DFT results

r²SCAN gives an O atom (bonded to 3 In and 1 Zn; 2.88 Å from the defect) at an O vacancy (charge 0; the missing O was bonded to 3 In; nearest metals In at 1.6 Å, In at 2.0 Å, In at 2.4 Å, Zn at 3.1 Å and In at 3.5 Å) in amorphous indium zinc oxide with an atomic In:Zn ratio of 2:1 (remark: not checked against measurements; a learned potential made the glass; with the core hole its sign may differ) an initial-state ΔBE(O 1s) vs. the O mean in the defect-free film of 0.69 eV and an initial-state ΔBE(O 1s) vs. the same atom without the defect of 0.25 eV. r²SCAN gives an O atom (bonded to 1 In, 1 Ga and 2 Zn; 2.85 Å from the defect) at an O vacancy with one H 2.6 Å away (charge -1; as H on metal; the missing O was bonded to 2 In and 2 Zn; the metals nearest to the vacant site are Zn at 1.6 Å, In at 1.9 Å, In at 2.1 Å, Zn at 2.5 Å and Zn at 3.5 Å) in amorphous 2:1:1 indium-gallium-zinc oxide (remark: not checked against measurements; a learned potential made the glass; metals trap two of the electrons, and in HSE06 such forms are almost never as stable as charge +1; without the cell's charged background, about 0.2 eV higher per unit of positive charge; with the core hole its sign may differ) an initial-state ΔBE(O 1s) vs. the O mean in the defect-free film of 0.51 eV and an initial-state ΔBE(O 1s) vs. the same atom without the defect of 0.08 eV. r²SCAN predicts that an O atom (bonded to 3 In and 1 Zn; 2.63 Å from the defect) at an O vacancy holding two H (charge 0; as two H on metals; the missing O was bonded to 3 In and 1 Ga; nearest metals Ga at 1.8 Å, In at 2.3 Å, In at 2.4 Å, In at 2.5 Å and In at 3.6 Å) in amorphous In-Ga-Zn oxide (In:Ga:Zn = 10:1:1) (remark: not checked against measurements; a learned potential made the glass; includes a lasting rearrangement of the glass; with the core hole its sign may differ) has an initial-state ΔBE(O 1s) vs. the O mean in the defect-free film of 0.71 eV and an initial-state ΔBE(O 1s) vs. the same atom without the defect of -0.07 eV. r²SCAN predicts that an O atom (bonded to 3 In and 1 Ga; 3.84 Å from the defect) at an O vacancy holding two H (charge +2; as one H on metal and a hydroxyl; the missing O was bonded to 4 In; nearest metals In at 2.1 Å, In at 2.2 Å, In at 2.5 Å, In at 2.6 Å and Ga at 3.6 Å) in amorphous indium gallium oxide with an atomic In:Ga ratio of 2:1 (remark: not checked against measurements; a learned potential made the glass; without the cell's charged background, about 0.2 eV higher per unit of positive charge; with the core hole its sign may differ) has an initial-state ΔBE(O 1s) vs. the O mean in the defect-free film of -0.07 eV and an initial-state ΔBE(O 1s) vs. the same atom without the defect of 0.02 eV. r²SCAN predicts that an O atom (neighbours Ga at 1.80 Å (which has 4 O), Ga at 2.03 Å (3 O), In at 2.11 Å (5 O); 3.17 Å from the defect) at an O vacancy (charge 0; the missing O was bonded to 1 In and 3 Ga; nearest metals Ga at 1.5 Å, Ga at 2.0 Å, Ga at 2.4 Å, In at 2.5 Å and Ga at 3.2 Å) in amorphous In-Ga-Zn oxide (In:Ga:Zn = 1:4:1) (remark: not checked against measurements; a learned potential made the glass; with the core hole its sign may differ) has an initial-state ΔBE(O 1s) vs. the O mean in the defect-free film of -0.07 eV and an initial-state ΔBE(O 1s) vs. the same atom without the defect of -0.55 eV. r²SCAN predicts that an O atom (bonded to 2 In and 2 Zn; 2.85 Å from the defect) at interstitial H (charge +1; as a hydroxyl; nearest metals Zn at 2.4 Å, Zn at 2.5 Å, In at 2.7 Å, In at 2.7 Å and Zn at 3.0 Å) in amorphous indium zinc oxide with an atomic In:Zn ratio of 1:2 (remark: not checked against measurements; a learned potential made the glass; without the cell's charged background, about 0.2 eV higher per unit of positive charge; with the core hole its sign may differ) has an initial-state ΔBE(O 1s) vs. the O mean in the defect-free film of -0.02 eV and an initial-state ΔBE(O 1s) vs. the same atom without the defect of 0.10 eV. r²SCAN predicts that an O atom (bonded to 2 In and 1 Ga; 3.58 Å from the defect) at an O vacancy with one H 4.1 Å away (charge -1; as H on metal; the missing O was bonded to 2 Ga and 1 Zn; the metals nearest to the vacant site are In at 2.0 Å, In at 2.1 Å, In at 2.4 Å, Ga at 2.8 Å and Ga at 3.5 Å) in amorphous InGaZnO$_{4}$ (remark: not checked against measurements; a learned potential made the glass; it may ionize in a larger cell; metals trap two of the electrons, and in HSE06 such forms are almost never as stable as charge +1; without the cell's charged background, about 0.2 eV higher per unit of positive charge; with the core hole its sign may differ) has an initial-state ΔBE(O 1s) vs. the O mean in the defect-free film of -0.53 eV and an initial-state ΔBE(O 1s) vs. the same atom without the defect of -0.34 eV. r²SCAN gives an O atom (bonded to 3 In and 1 Zn; 3.96 Å from the defect) at an O vacancy with one H 3.9 Å away (charge +1; as H on metal; the missing O was bonded to 1 In and 3 Zn; the metals nearest to the vacant site are Zn at 2.0 Å, Zn at 2.1 Å, Zn at 2.4 Å, In at 2.5 Å and In at 3.0 Å) in amorphous 3:1:1 indium-gallium-zinc oxide (remark: not checked against measurements; a learned potential made the glass; without the cell's charged background, about 0.2 eV higher per unit of positive charge; with the core hole its sign may differ) an initial-state ΔBE(O 1s) vs. the O mean in the defect-free film of 0.28 eV and an initial-state ΔBE(O 1s) vs. the same atom without the defect of 0.07 eV. r²SCAN predicts that an O atom (bonded to 2 In and 2 Ga; 3.28 Å from the defect) at an O vacancy (charge 0; the missing O was bonded to 1 In and 2 Ga; nearest metals Ga at 1.6 Å, Ga at 1.8 Å, In at 2.5 Å, Ga at 3.0 Å and Zn at 3.2 Å) in amorphous 1:3:2 indium-gallium-zinc oxide (remark: not checked against measurements; a learned potential made the glass; with the core hole its sign may differ) has an initial-state ΔBE(O 1s) vs. the O mean in the defect-free film of 0.06 eV and an initial-state ΔBE(O 1s) vs. the same atom without the defect of -0.15 eV. r²SCAN predicts that an O atom (bonded to 3 In; 3.27 Å from the defect) at an O vacancy (charge 0; the missing O was bonded to 3 In and 1 Ga; nearest metals Ga at 1.6 Å, In at 2.1 Å, In at 2.6 Å, In at 2.6 Å and Ga at 3.6 Å) in amorphous indium gallium oxide with an atomic In:Ga ratio of 1:1 (remark: not checked against measurements; a learned potential made the glass; with the core hole its sign may differ) has an initial-state ΔBE(O 1s) vs. the O mean in the defect-free film of -0.90 eV and an initial-state ΔBE(O 1s) vs. the same atom without the defect of -0.14 eV. r²SCAN predicts that an O atom (bonded to 3 In and 1 Zn; 3.53 Å from the defect) at an O vacancy (charge +2; the missing O was bonded to 1 In, 1 Ga and 2 Zn; nearest metals Ga at 2.3 Å, Zn at 2.3 Å, Zn at 2.5 Å, In at 2.6 Å and Zn at 3.1 Å) in amorphous 3:2:1 indium-gallium-zinc oxide (remark: not checked against measurements; a learned potential made the glass; without the cell's charged background, about 0.2 eV higher per unit of positive charge; with the core hole its sign may differ) has an initial-state ΔBE(O 1s) vs. the O mean in the defect-free film of 0.00 eV and an initial-state ΔBE(O 1s) vs. the same atom without the defect of 0.07 eV. r²SCAN gives an O atom (bonded to 1 Ga and 2 Zn; 3.09 Å from the defect) at an O vacancy (charge +2; the missing O was bonded to 2 Ga and 1 Zn; nearest metals Ga at 2.0 Å, Ga at 2.1 Å, Zn at 2.5 Å, Ga at 3.3 Å and Ga at 3.4 Å) in amorphous gallium zinc oxide with an atomic Ga:Zn ratio of 1:1 (remark: not checked against measurements; a learned potential made the glass; without the cell's charged background, about 0.2 eV higher per unit of positive charge; with the core hole its sign may differ) an initial-state ΔBE(O 1s) vs. the O mean in the defect-free film of -0.03 eV and an initial-state ΔBE(O 1s) vs. the same atom without the defect of 0.32 eV. r²SCAN predicts that an O atom (bonded to 2 Ga and 1 Zn; 2.90 Å from the defect) at interstitial H (charge +1; as a hydroxyl; nearest metals Ga at 2.4 Å, Ga at 2.5 Å, Zn at 2.5 Å, Ga at 2.6 Å and Ga at 3.4 Å) in amorphous gallium zinc oxide with an atomic Ga:Zn ratio of 2:1 (remark: not checked against measurements; a learned potential made the glass; includes a lasting rearrangement of the glass; without the cell's charged background, about 0.2 eV higher per unit of positive charge; with the core hole its sign may differ) has an initial-state ΔBE(O 1s) vs. the O mean in the defect-free film of 0.14 eV and an initial-state ΔBE(O 1s) vs. the same atom without the defect of -0.36 eV. r²SCAN predicts that an O atom (bonded to 1 In, 1 Ga and 1 Zn; 2.82 Å from the defect) at an O vacancy holding one H (charge -1; as H on metal; the missing O was bonded to 3 In; nearest metals In at 1.8 Å, In at 2.3 Å, In at 2.5 Å, Zn at 2.9 Å and Ga at 3.0 Å) in amorphous 2:3:1 indium-gallium-zinc oxide (remark: not checked against measurements; a learned potential made the glass; metals trap two of the electrons, and in HSE06 such forms are almost never as stable as charge +1; without the cell's charged background, about 0.2 eV higher per unit of positive charge; with the core hole its sign may differ) has an initial-state ΔBE(O 1s) vs. the O mean in the defect-free film of -0.14 eV and an initial-state ΔBE(O 1s) vs. the same atom without the defect of 0.00 eV. r²SCAN predicts that an O atom (bonded to 4 Zn; 2.95 Å from the defect) at interstitial H (charge +1; as a hydroxyl; nearest metals Zn at 2.3 Å, Zn at 2.5 Å, Zn at 2.5 Å, Zn at 2.6 Å and Zn at 2.7 Å) in amorphous gallium zinc oxide with an atomic Ga:Zn ratio of 1:5 (remark: not checked against measurements; a learned potential made the glass; without the cell's charged background, about 0.2 eV higher per unit of positive charge; with the core hole its sign may differ) has an initial-state ΔBE(O 1s) vs. the O mean in the defect-free film of 0.77 eV and an initial-state ΔBE(O 1s) vs. the same atom without the defect of 0.20 eV. r²SCAN gives an O atom (bonded to 1 In, 1 Ga and 2 Zn; 3.63 Å from the defect) at interstitial H (charge -1; as a hydroxyl; nearest metals Ga at 2.4 Å, Ga at 2.6 Å, Ga at 2.6 Å, Zn at 2.7 Å and Zn at 2.8 Å) in amorphous 1:1:4 indium-gallium-zinc oxide (remark: not checked against measurements; a learned potential made the glass; it may ionize in a larger cell; metals trap two of the electrons, and in HSE06 such forms are almost never as stable as charge +1; includes a lasting rearrangement of the glass; without the cell's charged background, about 0.2 eV higher per unit of positive charge; with the core hole its sign may differ) an initial-state ΔBE(O 1s) vs. the O mean in the defect-free film of 0.46 eV and an initial-state ΔBE(O 1s) vs. the same atom without the defect of -0.04 eV. r²SCAN predicts that an O atom (neighbours Ga at 1.93 Å (which has 3 O), Zn at 1.98 Å (4 O), Zn at 2.02 Å (4 O), Zn at 2.05 Å (4 O); 3.9 Å from the defect) at an O vacancy holding one H (charge -1; as H on metal; the missing O was bonded to 1 Ga and 3 Zn; nearest metals Ga at 1.8 Å, Zn at 2.0 Å, Zn at 2.0 Å, Zn at 2.6 Å and In at 3.3 Å) in amorphous 1:3:6 indium-gallium-zinc oxide (remark: not checked against measurements; a learned potential made the glass; it may ionize in a larger cell; metals trap two of the electrons, and in HSE06 such forms are almost never as stable as charge +1; without the cell's charged background, about 0.2 eV higher per unit of positive charge; with the core hole its sign may differ) has an initial-state ΔBE(O 1s) vs. the O mean in the defect-free film of -0.07 eV and an initial-state ΔBE(O 1s) vs. the same atom without the defect of -0.38 eV. r²SCAN gives an O atom (bonded to 4 Zn; 3.36 Å from the defect) at an O vacancy holding two H (charge 0; as two H on metals; the missing O was bonded to 2 In and 2 Zn; nearest metals Zn at 2.1 Å, Zn at 2.1 Å, In at 2.2 Å, In at 2.8 Å and Zn at 3.2 Å) in amorphous indium zinc oxide with an atomic In:Zn ratio of 1:5 (remark: not checked against measurements; a learned potential made the glass; with the core hole its sign may differ) an initial-state ΔBE(O 1s) vs. the O mean in the defect-free film of 0.17 eV and an initial-state ΔBE(O 1s) vs. the same atom without the defect of 0.10 eV. r²SCAN predicts that an O atom (bonded to 3 Ga; 3.46 Å from the defect) at an O vacancy (charge +2; the missing O was bonded to 3 Ga; nearest metals Ga at 2.3 Å, Ga at 2.3 Å, Ga at 2.5 Å, Ga at 3.1 Å and Ga at 3.1 Å) in amorphous Ga$_{2}$O$_{3}$ (remark: not checked against measurements; a learned potential made the glass; without the cell's charged background, about 0.2 eV higher per unit of positive charge; with the core hole its sign may differ) has an initial-state ΔBE(O 1s) vs. the O mean in the defect-free film of 0.88 eV and an initial-state ΔBE(O 1s) vs. the same atom without the defect of 0.20 eV. r²SCAN gives an O atom (bonded to 3 In and 1 Zn; to 2 In, 1 Ga and 1 Zn without the defect; 2.14 Å from the defect) at an O vacancy holding one H (charge +1; as H on metal; the missing O was bonded to 3 In and 1 Zn; nearest metals In at 1.8 Å, Zn at 2.0 Å, In at 2.2 Å, Ga at 3.5 Å and Zn at 3.7 Å) in amorphous In-Ga-Zn oxide (In:Ga:Zn = 2:1:2) (remark: not checked against measurements; a learned potential made the glass; includes a lasting rearrangement of the glass; without the cell's charged background, about 0.2 eV higher per unit of positive charge; with the core hole its sign may differ) an initial-state ΔBE(O 1s) vs. the O mean in the defect-free film of -0.07 eV and an initial-state ΔBE(O 1s) vs. the same atom without the defect of 0.29 eV. r²SCAN predicts that an O atom (bonded to 2 In and 1 Ga; 2.87 Å from the defect) at interstitial H (charge -1; as H on metal; nearest metals Ga at 1.5 Å, Ga at 2.7 Å, Ga at 2.9 Å, In at 3.2 Å and Ga at 3.3 Å) in amorphous In-Ga oxide (In:Ga = 1:5) (remark: not checked against measurements; a learned potential made the glass; usually not the lowest form at this charge; includes a lasting rearrangement of the glass; without the cell's charged background, about 0.2 eV higher per unit of positive charge; with the core hole its sign may differ) has an initial-state ΔBE(O 1s) vs. the O mean in the defect-free film of -0.61 eV and an initial-state ΔBE(O 1s) vs. the same atom without the defect of -0.26 eV. r²SCAN gives an O atom (bonded to 2 Ga and 1 Zn; 2.87 Å from the defect) at interstitial H (charge -1; as a hydroxyl; nearest metals Ga at 2.3 Å, Ga at 2.4 Å, Ga at 2.4 Å, Zn at 2.7 Å and Ga at 3.1 Å) in amorphous gallium zinc oxide with an atomic Ga:Zn ratio of 5:1 (remark: not checked against measurements; a learned potential made the glass; metals trap two of the electrons; includes a lasting rearrangement of the glass; without the cell's charged background, about 0.2 eV higher per unit of positive charge; with the core hole its sign may differ) an initial-state ΔBE(O 1s) vs. the O mean in the defect-free film of -0.80 eV and an initial-state ΔBE(O 1s) vs. the same atom without the defect of -0.26 eV. r²SCAN predicts that an O atom (bonded to 2 Ga and 1 Zn; 3.88 Å from the defect) at interstitial H (charge -1; as H on metal; nearest metals Ga at 1.6 Å, In at 2.1 Å, In at 2.9 Å, Zn at 3.4 Å and Ga at 3.7 Å) in amorphous 2:1:3 indium-gallium-zinc oxide (remark: not checked against measurements; a learned potential made the glass; usually not the lowest form at this charge; includes a lasting rearrangement of the glass; without the cell's charged background, about 0.2 eV higher per unit of positive charge; with the core hole its sign may differ) has an initial-state ΔBE(O 1s) vs. the O mean in the defect-free film of 0.24 eV and an initial-state ΔBE(O 1s) vs. the same atom without the defect of 0.14 eV. r²SCAN predicts that an O atom (bonded to 3 In; 2.86 Å from the defect) at interstitial H (charge -1; as a hydroxyl; nearest metals In at 2.6 Å, In at 2.6 Å, In at 2.7 Å, Zn at 2.9 Å and In at 2.9 Å) in amorphous In-Zn oxide (In:Zn = 5:1) (remark: not checked against measurements; a learned potential made the glass; it may ionize in a larger cell; metals trap two of the electrons, and in HSE06 such forms are almost never as stable as charge +1; includes a lasting rearrangement of the glass; without the cell's charged background, about 0.2 eV higher per unit of positive charge; with the core hole its sign may differ) has an initial-state ΔBE(O 1s) vs. the O mean in the defect-free film of -0.08 eV and an initial-state ΔBE(O 1s) vs. the same atom without the defect of -0.24 eV.